Calculated properties

Ag₈Al₇GaTe₁₆ (I4̄, #82)
functional: HSEsol
density: 5.52 g/cm³
energy relative to competing phases: 0 meV atom⁻¹

SrCrHO2 (P4/mmm)
functional: hybrid DFT (HSE06)
computed E_g^dir: 2.69 eV
bandgap calculated with spin–orbit coupling (SOC): 2.69 eV

Ba₂FeO₅Y (P2₁/c, #14)
functional: r2SCAN+U
volume per atom: 17 Å³/atom

Ra₄S₈SiSn (Pmc2₁, #26)
functional: r2SCAN+rVV10
magnetic moment: 0.0 μB per atom

CoMn₅ (Cmmm, #65)
functional: DFT (r2SCAN)
modulus of rigidity (G): 63 GPa
Young's modulus: 155 GPa

BCo₄La (P6/mmm, #191), (112̄0) slab
functional: DFT (r2SCAN)
work function φ: 3.7 eV

PPt₅Zn (P4/mmm, #123)
functional: DFT (r2SCAN)
E_form: -0.5 eV per atom

Ge₃Se₂Te (C2/m, #12)
functional: the study of doping limits (r2SCAN+rVV10, against HSE06's band edges)
n-type pinning energy below the CBM: 0.32 eV

K₂O₃Te (P3̄, #147), (0001) slab
functional: HSE06, as a correction to r2SCAN
ionization potential from the HSE06 hybrid functional: 4.72 eV
electron affinity (EA) from the HSE06 hybrid functional: -0.04 eV

TbFeAl (Amm2), (011) surface
functional: DFT (r2SCAN)
surface energy per unit area: 1.3 J/m^2

Cs2Sb3Te6 (C2/m), (131) surface
functional: r2SCAN+rVV10
work function φ: 4.3 eV

rock-salt NbC (Fm-3m), (100) surface
functional: DFT (r2SCAN)
r2SCAN E_ads(H₂O, molecular): -0.58 eV

N₆Si₂Sr₅ (P2₁2₁2₁, #19)
functional: DFT (r2SCAN)
modulus of rigidity (G): 42 GPa
Young's modulus: 107 GPa

SiSe (Cmc21)
functional: DFT (r2SCAN)
E_form: -0.3 eV per atom

RbLuSe2 (R-3m)
functional: r2SCAN+rVV10
modulus of rigidity (G): 28 GPa
Young's modulus: 69 GPa

Hf₂N₃Y (P6₃/mmc, #194), (0001) slab
functional: DFT (r2SCAN)
surface energy per unit area: 2.0 J/m^2

leiteite (As₂O₄Zn)
functional: r2SCAN+D4
modulus of rigidity (G): 21 GPa
Young's modulus: 53 GPa

HfZn3 (Cmcm)
functional: DFT (r2SCAN)
volume per atom: 16 Å³/atom

Cu₆₃Sb (Fm3̄m, #225)
functional: DFT (r2SCAN)
volume per atom: 12 Å³/atom

CrMg₂S₈Sc₃ (R3̄m, #166)
functional: DFT (r2SCAN)
modulus of rigidity (G): 30 GPa
Young's modulus: 79 GPa

Y5Ni2Bi (I4/mcm)
functional: r2SCAN+rVV10
modulus of rigidity (G): 23 GPa
Young's modulus: 62 GPa

wurtzite MgTe, (202̄1) slab
functional: r2SCAN+rVV10
remark: perhaps lowered by a distortion
surface energy per unit area: 0.6 J/m^2

Ga₄Sb₂SnTe (I4̄2m, #121)
functional: DFT (r2SCAN)
volume per atom: 29 Å³/atom

Ni₅U (F4̄3m, #216)
functional: DFT (r2SCAN)
maximum on-site magnetic moment: 0.81 μ_B
saturation magnetisation μ_0M_s: 0.02 T
absolute spin polarisation at the Fermi level: 68 %
magnetic energy difference ΔE = E_other − E_FM (lowest-energy other order): 11.1 meV per magnetic atom